| Crystal | Case | Method | Reverse activation barrier from the separately adsorbed products [eV] | Energy of the transition state relative to the gas-phase reactant [eV] | Energy of the transition state less that on the clean surface, both relative to the gas [eV] |
|---|---|---|---|---|---|
| N2(ads) → 2 N(ads) on Mo(110) with 23.2 preadsorbed B atoms per nm² | simulation cell of 1.12 nm² in the surface plane | RPBE//rev-vdW-DF2 | 2.30 | 0.85 | 1.04 |